According to GGA-PBEsol, a neutral Cd vacancy (site 2 of 4) in Cd4SnS3Te2 (Cm) (30-atom cell, from the pure elements) has a ΔE$_f$ of 0.95 eV.
According to MACE-MPA-0 (machine-learned potential), a neutral germanium antisite on the phosphorus site (Ge$_{\mathrm{P}}$) in tetragonal Fe$_2$YGeP (I4mm, tetragonal) (25-atom host supercell, chemical potentials taken from the elemental phases) has a ΔE$_f$ of 1.48 eV.
According to r2SCAN meta-GGA, a neutral iridium antisite on the tin site (Ir$_{\mathrm{Sn}}$) in tetragonal BaIr$_2$GaSn intermetallic (P4/nmm, tetragonal) (30-atom host supercell, chemical potentials taken from the elemental phases) has a ΔE$_f$ of 1.53 eV.
At the HSE06 hybrid DFT level, a neutral sulfur vacancy (V$_{\mathrm{S}}$) (site 2 of 6) in triclinic cadmium sulfide CdS (P1, triclinic) (supercell of 36 atoms, under cadmium-rich conditions) (remark: doubtful: it includes the strain energy of another functional's geometry) shows a ΔE$_f$ of 1.21 eV.
According to PET-OMat-S (machine-learned potential), a neutral yttrium antisite on the palladium site (Y$_{\mathrm{Pd}}$) in orthorhombic Y$_2$PdAuAl$_4$ intermetallic (Amm2, orthorhombic) (32-atom host supercell, chemical potentials taken from the elemental phases) has a ΔE$_f$ of 3.82 eV.
At the GGA-PBEsol level, a neutral cobalt vacancy (V$_{\mathrm{Co}}$) (site 1 of 2) in tetragonal NbW$_2$MoCo$_8$ intermetallic (P$\bar{4}$m2, tetragonal) (24-atom host supercell, chemical potentials taken from the elemental phases) shows a ΔE$_f$ of 1.71 eV.
At the r²SCAN+rVV10 level, a neutral mercury antisite on the zinc site (Hg$_{\mathrm{Zn}}$) in cubic Zn$_2$Hg$_2$OF$_6$ (Fd$\bar{3}$m, cubic) (44-atom host supercell, chemical potentials taken from the elemental phases) shows a ΔE$_f$ of 3.90 eV.
At the MS0 level, a neutral calcium vacancy (V$_{\mathrm{Ca}}$) (4-fold site) in tetragonal Ca$_3$Pd$_2$ intermetallic (P4/mbm, tetragonal) (supercell of 30 atoms, under palladium-rich conditions) (remark: doubtful: it includes the strain energy of another functional's geometry) shows a ΔE$_f$ of 0.42 eV.
At the GGA-PBEsol level, the neutral rubidium self-interstitial (Rb$_{\mathrm{i}}$) in trigonal rubidium technetium fluoride Rb$_2$TcF$_6$ (P$\bar{3}$m1, trigonal) (27-atom host supercell, chemical potentials taken from the elemental phases) shows a ΔE$_f$ of 0.12 eV.
At the r²SCAN+SOC level, a neutral silicon antisite on the tellurium site (Si$_{\mathrm{Te}}$) (site 2 of 2) in monoclinic Y$_6$SiTe$_3$S$_2$ (C2/m, monoclinic) (36-atom host supercell, chemical potentials taken from the elemental phases) (remark: doubtful: it includes the strain energy of another functional's geometry) shows a ΔE$_f$ of 1.53 eV.
According to GGA-PBEsol, a neutral As-on-Ga antisite (site 2 of 4) in In2Ga4As5Sb (Pm) (24-atom cell, from the pure elements) has a ΔE$_f$ of 1.70 eV.
According to HSE06 hybrid DFT, a neutral H interstitial in HfPdSi (Pnma) (24-atom cell, from the pure elements) (remark: doubtful: it includes the strain energy of another functional's geometry) has a ΔE$_f$ of 0.30 eV.
At the BEEF-vdW level, the neutral hydrogen interstitial (H$_{\mathrm{i}}$) in monoclinic Hg$_5$CdSTe$_5$ (Cm, monoclinic) (36-atom host supercell, chemical potentials taken from the elemental phases) (remark: doubtful: it includes the strain energy of another functional's geometry) shows a ΔE$_f$ of 0.86 eV.
At the r2SCAN meta-GGA level, a neutral tin antisite on the tellurium site (Sn$_{\mathrm{Te}}$) (next to 2 Pb and 4 Sn) in tetragonal strontium lead tin telluride SrPb$_2$SnTe$_4$ (P4/mmm, tetragonal) (32-atom host supercell, chemical potentials taken from the elemental phases) shows a ΔE$_f$ of 2.03 eV.
At the GGA-PBEsol level, a neutral As-on-Ni antisite in CaNi2SiAs (I4mm) (25-atom cell, from the pure elements) shows a ΔE$_f$ of 1.90 eV.
At the PET-OMAD-S (machine-learned potential) level, a neutral Ta-on-Nb antisite (next to 8 Nb) in TaNb2 (Cmmm) (24-atom cell, Ta-rich) shows a ΔE$_f$ of 0.01 eV.
According to r²SCAN+rVV10, a neutral Co-on-Pt antisite in PdPtCo2Ge2 (P4mm) (24-atom cell, from the pure elements) has a ΔE$_f$ of 0.84 eV.
At the AM05 level, a neutral Si vacancy (next to 3 C) in Si7C4Ge3 (R3) (42-atom cell, from the pure elements) (remark: doubtful: it includes the strain energy of another functional's geometry) shows a ΔE$_f$ of 2.56 eV.
At the PBEsol+D3 level, a neutral strontium vacancy (V$_{\mathrm{Sr}}$) (5-fold site) in orthorhombic strontium mercury phosphide Sr$_2$HgP$_2$ (Cmc2$_1$, orthorhombic) (30-atom host supercell, chemical potentials taken from the elemental phases) (remark: doubtful: it includes the strain energy of another functional's geometry) shows a ΔE$_f$ of 5.32 eV.
According to r²SCAN+rVV10, a neutral iron vacancy (V$_{\mathrm{Fe}}$) (site 3 of 3) in orthorhombic Fe$_5$Pt$_3$ intermetallic (Cmmm, orthorhombic) (supercell of 32 atoms, under platinum-rich conditions) has a ΔE$_f$ of 1.28 eV.
At the GGA-PBEsol level, a neutral germanium antisite on the palladium site (Ge$_{\mathrm{Pd}}$) in monoclinic scandium palladium germanide Sc$_2$Pd$_2$Ge$_3$ (P2$_1$/m, monoclinic) (28-atom host supercell, chemical potentials taken from the elemental phases) shows a ΔE$_f$ of 1.79 eV.
At the r2SCAN meta-GGA level, a neutral vanadium antisite on the nickel site (next to 8 Ni, 2 Si and 2 V) in tetragonal vanadium nickel silicide VNi$_6$Si (P4/mmm, tetragonal) (32-atom host supercell, chemical potentials taken from the elemental phases) shows a ΔE$_f$ of 0.40 eV.
According to HSE06 hybrid DFT, a neutral copper vacancy (V$_{\mathrm{Cu}}$) (next to 10 Cu and 2 Rh) in cubic RhCu$_7$ intermetallic (Fm$\bar{3}$m, cubic) (supercell of 32 atoms, under rhodium-rich conditions) (remark: doubtful: it includes the strain energy of another functional's geometry) has a ΔE$_f$ of 1.24 eV.
According to r2SCAN meta-GGA, a neutral gallium vacancy (V$_{\mathrm{Ga}}$) (3-fold site) in hexagonal Ba$_2$Sr$_3$InGa$_5$ intermetallic (P$\bar{6}$m2, hexagonal) (33-atom host supercell, chemical potentials taken from the elemental phases) has a ΔE$_f$ of 1.40 eV.
At the r²SCAN+D3(BJ)-ATM level, a neutral selenium vacancy (V$_{\mathrm{Se}}$) (site 1 of 3) in a sheet of MoWSSe$_3$ (36-atom host supercell, chemical potentials taken from the elemental phases) shows a ΔE$_f$ of 2.71 eV.
At the HSE06 hybrid DFT level, a neutral rhodium antisite on the germanium site (Rh$_{\mathrm{Ge}}$) (site 1 of 4) in monoclinic rhodium palladium germanide RhPd$_3$Ge$_4$ (Pm, monoclinic) (32-atom host supercell, chemical potentials taken from the elemental phases) (remark: doubtful: it includes the strain energy of another functional's geometry) shows a ΔE$_f$ of 2.41 eV.
According to r2SCAN meta-GGA, the neutral hydrogen interstitial (H$_{\mathrm{i}}$) in monoclinic MnCoNi$_6$ intermetallic (C2/m, monoclinic) (32-atom host supercell, chemical potentials taken from the elemental phases) has a ΔE$_f$ of 0.19 eV.
According to r²SCAN+SOC, a neutral Ga-on-Y antisite (next to 3 Ga and 4 Pt) in Y4PtGa3 (P1) (32-atom cell, from the pure elements) (remark: doubtful: it includes the strain energy of another functional's geometry) has a ΔE$_f$ of 1.90 eV.
According to r²SCAN+rVV10, the neutral hydrogen interstitial (H$_{\mathrm{i}}$) in monoclinic indium chromium gallium fluoride InCrGaF$_6$ (C2, monoclinic) (27-atom host supercell, chemical potentials taken from the elemental phases) (remark: doubtful: it includes the strain energy of another functional's geometry) has a ΔE$_f$ of 0.24 eV.
At the r2SCAN meta-GGA level, a neutral indium vacancy (V$_{\mathrm{In}}$) (site 1 of 2) in monoclinic yttrium scandium indium nitride YScIn$_2$N$_4$ (P2/m, monoclinic) (32-atom host supercell, chemical potentials taken from the elemental phases) shows a ΔE$_f$ of 5.74 eV.
According to HSE06 hybrid DFT, the neutral palladium self-interstitial (Pd$_{\mathrm{i}}$) in cubic PdAu$_7$ intermetallic (Fm$\bar{3}$m, cubic) (supercell of 32 atoms, under palladium-rich conditions) (remark: doubtful: it includes the strain energy of another functional's geometry) has a ΔE$_f$ of 3.89 eV.
At the GGA-PBEsol level, a neutral Li interstitial in Li3SbNi2O6 (C2/m) (36-atom cell, from the pure elements) shows a ΔE$_f$ of 0.22 eV.